Simulation summary

According to HSE06+SOC, InAs/In0.8125Al0.1875P on InP(001) has a conduction band offset ΔEc (positive if lower in the first layer) of 0.722 eV, a valence band offset ΔEv (positive if lower in the second layer) of 0.635 eV, a calculated energy gap of the first layer of 0.319 eV and a calculated energy gap of the second layer of 1.68 eV.
At the HSE06+SOC level, In0.4375Ga0.5625As0.9375Sb0.0625/AlAs0.125Sb0.875 on InP(001) shows a conduction band offset ΔEc (positive if lower in the first layer) of 0.895 eV, a valence band offset ΔEv (positive if lower in the second layer) of -0.258 eV, a calculated energy gap of the first layer of 0.539 eV and a calculated energy gap of the second layer of 1.18 eV.
According to HSE06+SOC, the In0.5625Al0.1875Ga0.25As–InAsP (87.5% P) heterointerface, strained to InP (001) has a conduction band offset ΔEc (positive if lower in the first layer) of 0.0857 eV, a valence band offset ΔEv (positive if lower in the second layer) of 0.267 eV, a calculated energy gap of the first layer of 0.882 eV and a calculated energy gap of the second layer of 1.23 eV.
According to HSE06+SOC, the InGaAs (37.5% In)–In0.3125Al0.6875As0.875P0.125 heterointerface, strained to In0.375Ga0.625As (001) has a conduction band offset ΔEc (positive if lower in the first layer) of 0.755 eV, a valence band offset ΔEv (positive if lower in the second layer) of 0.377 eV, a calculated energy gap of the first layer of 0.743 eV and a calculated energy gap of the second layer of 1.87 eV.
According to HSE06+SOC, the silicon–GeSn (3.125% Sn) heterointerface, strained to Si0.95Ge0.05 (110) has a conduction band offset ΔEc (positive if lower in the first layer) of 0.0800 eV, a valence band offset ΔEv (positive if lower in the second layer) of -1.12 eV, a calculated energy gap of the first layer of 1.11 eV and a calculated energy gap of the second layer of 0.0647 eV.
According to HSE06+SOC, the GaAsSb (75% Sb)–aluminum arsenide heterointerface, strained to In0.296Ga0.704As (110) has a conduction band offset ΔEc (positive if lower in the first layer) of 0.0697 eV, a valence band offset ΔEv (positive if lower in the second layer) of 1.37 eV, a calculated energy gap of the first layer of 0.465 eV and a calculated energy gap of the second layer of 1.90 eV.
According to HSE06+SOC, GaP0.375Sb0.625/In0.4375Al0.5625P on GaAs(001) has a conduction band offset ΔEc (positive if lower in the first layer) of -0.197 eV, a valence band offset ΔEv (positive if lower in the second layer) of 1.45 eV, a calculated energy gap of the first layer of 0.919 eV and a calculated energy gap of the second layer of 2.18 eV.
According to HSE06+SOC, GaAs0.6875P0.3125/Zn0.75Mg0.25Se on Ge(110) (remark: this method failed a lab check: barrier for electrons) has a conduction band offset ΔEc (positive if lower in the first layer) of 0.0224 eV.